Calculated properties

According to PBE0-D3(BJ)//ωB97X-D3(BJ), the gas-phase dissociative ionization e⁻ + Ta(NtBu)F3 → Ta(NtBu)F2⁺ + F + 2 e⁻ (remark: not checked against measurements) has a minimum energy thermochemically required for the reaction at 0 K of 14.18 eV.